Computed values

PBEsol+U+D3 predicts that tetragonal KAgSO4 (I-4) has an electron effective mass of 0.62 m_0.
TASK gives tetragonal BeCd4S5 (I-4m2) an electron effective mass of 0.25 m_0.
DFT (LDA) gives triclinic BaAg2SiS3Se (P1) an electron effective mass of 0.23 m_0.
r2SCAN+D3(BJ)-ATM gives triclinic Cs2K2AgAuSb2 (P-1) an electron effective mass of 0.36 m_0.
HLE17 gives Rb3CuI2 (Immm) (remark: doubtful) an electron effective mass of 1.23 m_0.
GFN1-xTB (tight binding) gives rhombohedral B4PAs2Sb (R3m) an electron effective mass of 0.36 m_0.
r2SCAN+rVV10 predicts that monoclinic SrTiF5 (C2/c) (remark: doubtful) has an electron effective mass of 5.02 m_0.
DFT-HSE06 gives FrNa4Br5 (Immm) an electron effective mass of 0.34 m_0.
DFT-r2SCAN gives monoclinic AlGaS3 (Cc) an electron effective mass of 0.35 m_0.
DFT-PBEsol gives GaAlS2Se (Cm) an electron effective mass of 0.22 m_0.
DFT-PBEsol predicts that monoclinic AgHgPS4 (Pc) has an electron effective mass of 0.24 m_0.
rVV10 gives rhombohedral Cu2SnCl6 (R-3) (remark: doubtful: the gap is so narrow that the bands may be inverted) an electron effective mass of 0.21 m_0.